Calculated properties

cyclo[CH(SiH3)CHCHCHCH] adsorbed on Si-terminated TaSi2(10-12) was studied in r2SCAN+rVV10//rev-vdW-DF2 (remark: the same calculation in rev-vdW-DF2 missed its lab check; an adsorbed state has a lower form, perhaps behind a barrier; some starts fell apart, so it may be short-lived), where its adsorption energy (negative if bound) equals -1.33 eV and its formation energy (against SiH4(g), CH4(g) and H2(g)) equals 5.43 eV. Within r²SCAN, an O atom (bonded to 3 Ga; 3.91 Å from the defect) at interstitial H (charge +1; as a hydroxyl; nearest metals Ga at 2.4 Å, Zn at 2.4 Å, Ga at 2.6 Å, Ga at 3.1 Å and Ga at 3.2 Å) in amorphous Ga-Zn oxide (Ga:Zn = 5:1) (remark: not checked against measurements; a learned potential made the glass; without the cell's charged background, about 0.2 eV higher per unit of positive charge; with the core hole its sign may differ) is found to have an initial-state O 1s binding-energy shift (relative to its element's mean in the defect-free film) of 0.70 eV and an initial-state O 1s binding-energy shift (relative to the same atom without the defect) of 0.28 eV. The La_Zr defect in HfZrO4 (space group Cmmm) (at the chemical-potential limit giving the lowest formation energy, Δμ(La) = -8.08 eV, Δμ(Zr) = -9.04 eV (elemental references)) was studied in r2SCAN with HSE06 band edges + a polaron self-interaction correction (remark: the host itself is unstable; the chemical potentials are unsure; not checked against measurements), where its formation energy with Fermi level at valence band top (charge 0) equals 3.14 eV. The reaction PH3(g) → PH2* + H* (dissociative adsorption) at the two atoms of one dimer (bare Si and bare Si) on clean Si(001)-(2×1) surface, ε_xx = ε_yy = +3.0% (periodic surface cell, 2.51 nm²) was studied in transition-state theory on RPBE//r2SCAN+rVV10 (remark: r2SCAN+rVV10 missed its lab check on barriers), where its log10 of the rate of crossing the barrier in s⁻¹ (from the gas at 1 Torr, per free site, 800 °C) equals 2.8, its log10 of the rate of crossing the barrier in s⁻¹ (from the gas at 1 Torr, per free site, 1000 °C) equals 2.8, its log10 of the rate constant of crossing the barrier in s⁻¹ (from the adsorbed state, 400 °C) equals 8.6, its log10 of the rate constant of crossing the barrier in s⁻¹ (from the adsorbed state, 600 °C) equals 9.5, its log10 of the rate constant of crossing the barrier in s⁻¹ (from the adsorbed state, 800 °C) equals 10.1 and its log10 of the rate constant of crossing the barrier in s⁻¹ (from the adsorbed state, 1000 °C) equals 10.5. the reaction Rh(CH3CH(CH2)CH3)F* → RhF* + CH3CH(CH2)CH3* on Al/Rh-terminated RhAl(110) was studied in rev-vdW-DF2 (remark: this method missed its lab check; further bonds break past the saddle), where its activation barrier from the adsorbed reactant equals 0.82 eV. Within LAK + Landauer transport, Zn occupying Ni sites at a symmetric tilt boundary in CsCl-type NiAl (Σ = 5, boundary plane (310), tilt axis [001]) (3.86 solute atoms/nm²) (remark: the same calculation in r2SCAN missed its lab check on pure metals' clean boundaries; the solute changed the boundary's structure; may not be converged) is found to have a specific resistance added to the clean boundary's of 0.197 fΩ m², a specific resistance of 0.792 fΩ m², a mean electron reflection probability of 44.1 % and a Landauer conductance per area of 0.5573 ×10¹⁵ S/m². Co(CO)4 adsorbed on Co/Si-terminated CoSi2(110) was studied in r2SCAN+rVV10//rev-vdW-DF2 (remark: the same calculation in rev-vdW-DF2 missed its lab check; a pose with a barely broken bond is lower; some starts fell apart, so it may be short-lived), where its adsorption energy (negative if bound) equals -2.02 eV and its formation energy (against Co(s), CH4(g), H2O(g) and H2(g)) equals 7.81 eV. Within a collision-limit estimate on ωB97M-V//PBE0-D3(BJ), the gas-phase reaction PMe2I → PMe2 + I (remark: not checked against measurements) is found to have a log10 of an upper bound on the high-pressure rate constant in s⁻¹ (200 °C) of -7.8, a log10 of an upper bound on the high-pressure rate constant in s⁻¹ (300 °C) of -3.6 and a log10 of an upper bound on the high-pressure rate constant in s⁻¹ (400 °C) of -0.7. An O atom (bonded to 4 In; 3.03 Å from the defect) at an O vacancy (charge +2; the missing O was bonded to 3 In; nearest metals In at 2.4 Å, In at 2.6 Å, In at 2.8 Å, In at 3.8 Å and In at 3.9 Å) in amorphous In2O3 was studied in HSE06 on r2SCAN geometries (remark: such values missed their lab check; a learned potential made the glass), where its quadrupole coupling C_Q of ¹⁷O equals -4.17 MHz. The Pd_Si defect in low quartz (SiO2) (total magnetization (μB): 1 for q = +1, 2 for q = 0) was studied in DD-r2SCAN (remark: the spin is unsure; a lower state was found), where its transition level above valence band (+1/0) equals 2.12 eV and its transition level below conduction band (+1/0) equals 8.46 eV. The reaction ZrI* + F* + HI(g) → ZrI2* + HF(g) at a top Zr atom (originally bonded to 6 F) on β-ZrF4(100) surface (1.54 nm^2 surface supercell) was studied in r2SCAN+rVV10 (remark: not checked against measurements), where its reaction energy of the ligand's uptake equals 0.39 eV. Within LAK on r2SCAN geometries, an O atom (bonded to 3 In and 1 Zn; 2.65 Å from the defect) at interstitial H (charge -1; as H on metal; nearest metals Zn at 1.7 Å, Zn at 1.8 Å, In at 3.1 Å, In at 3.4 Å and Zn at 3.7 Å) in low-density a-InGaZnO4 (ρ = 5.24 g/cm³) (remark: such values missed their lab check; a learned potential made the glass; the structure isn't a minimum in HSE06; usually not the lowest form at this charge; includes a lasting rearrangement of the glass) is found to have a quadrupole coupling C_Q of ¹⁷O of -2.14 MHz. BF(a) + H(a) → HF(a) + B(a) on Mo(321) was studied in r2SCAN+rVV10//rev-vdW-DF2 (remark: the same calculation in rev-vdW-DF2 missed its lab check; only an estimate, as no saddle converged), where its activation barrier from the separately adsorbed reactants equals 1.72 eV. A Ga atom (bonded to 5 O at 1.84 to 2.02 Å) in Ga2O3 in the amorphous phase (non-defective cell, melt-quench realization 1) was studied in r2SCAN with semicore states (remark: such values missed their lab check; a learned potential made the glass), where its quadrupole coupling C_Q of ⁷¹Ga equals -21.7 MHz. SiN* → N* + Si* on Ru(10-15) was studied in optB88-vdW//rev-vdW-DF2 (remark: the same calculation in rev-vdW-DF2 missed its lab check), where its activation barrier from the adsorbed reactant equals 0.77 eV. Within one-shot HSE06 on r2SCAN+rVV10 orbitals and geometries, a free-standing (001) film of 5 cation layers cut from α-PbO2-type (Pbcn) SnO2 (indexed on a 4.7 × 5.7 × 5.2 Å cell, bare) (remark: not checked against measurements; a one-shot gap may be too wide; the k-mesh can miss a band edge) is found to have an electron affinity (mean of both faces) of 6.13 eV and a theoretical band gap (counting any surface states) of 2.25 eV. the gas-phase dissociative ionization e⁻ + NiCl2(cod) → NiCl(cod) + Cl⁺ + 2 e⁻ (cod: 1,5-cyclooctadiene) was studied in ωB97M-V//ωB97X-D3(BJ) (remark: not checked against measurements; the double hybrid and the other functionals disagree), where its thermochemical threshold energy at 0 K equals 15.74 eV. Within transition-state theory on ωB97M(2)//PBE0-D3(BJ), the gas-phase reaction Ta(NtBu)H(NEt2)2 → Ta(NtBu)(NEt2) + HNEt2 (remark: not checked against measurements; the saddle lies below the separated products) is found to have a log10 of the high-pressure rate constant in s⁻¹ (200 °C) of -17.2, a log10 of the high-pressure rate constant in s⁻¹ (300 °C) of -10.6 and a log10 of the high-pressure rate constant in s⁻¹ (400 °C) of -6.1. An O atom (bonded to 2 In and 2 Zn; 3.39 Å from the defect) at interstitial H (charge -1; as H on metal; nearest metals Zn at 1.7 Å, In at 2.1 Å, Ga at 2.2 Å, In at 3.2 Å and In at 3.7 Å) in amorphous 4:1:1 indium-gallium-zinc oxide was studied in r²SCAN (remark: not checked against measurements; a learned potential made the glass; usually not the lowest form at this charge; includes a lasting rearrangement of the glass; without the cell's charged background, about 0.2 eV higher per unit of positive charge; with the core hole its sign may differ), where its initial-state O 1s binding-energy shift (relative to its element's mean in the defect-free film) equals 0.02 eV and its initial-state O 1s binding-energy shift (relative to the same atom without the defect) equals 0.05 eV. Within PBE0-D3(BJ), the gas-phase reaction SiMe3(OMe) + HF → SiMe3F + MeOH (remark: not checked against measurements; the barrier from the reactants' complex may be much higher) is found to have an activation enthalpy at 298 K (one step, from separated reactants) of 67.5 kJ/mol and an activation entropy at 298 K and 1 bar (one step, from separated reactants) of -151 J/(mol K). the vapor-phase elimination of atomic O from COBr to give CBr was studied in B2GP-PLYP-D3(BJ)//ωB97X-D3(BJ) (remark: not checked against measurements), where its bond dissociation energy at 0 K equals 7.58 eV. an interstitial O2 molecule in amorphous In-Ga-Zn oxide (In:Ga:Zn = 1:3:2) (at a site beside a void where it rests at charge 0 as a triplet O2 molecule, with O bonded to no metal, and O bonded to no metal, Fermi level at the conduction band minimum, against O2 gas) was studied in DD-PBE0 (remark: a learned potential made the glass; not checked against measurements, and a related check on crystals missed; without dispersion; one site in one model), where its formation energy (charge 0) equals 1.11 eV, its formation energy (charge -1) equals -0.01 eV and its formation energy (charge -2) equals -0.84 eV. Within PBE0-D3(BJ)//ωB97X-D3(BJ), BO⁺ formation from gas-phase BOCl (e⁻ + BOCl → BO⁺ + Cl + 2e⁻) (remark: not checked against measurements) is found to have a thermochemical threshold energy at 0 K of 18.39 eV. A Zn atom (bonded to 4 O at 1.91 to 2.13 Å) in amorphous 1:1:4 indium-gallium-zinc oxide (non-defective cell, melt-quench realization 4) was studied in r²SCAN (remark: such values missed their lab check; a learned potential made the glass), where its quadrupole coupling C_Q of ⁶⁷Zn equals 23.3 MHz and its field-gradient asymmetry η equals 0.44.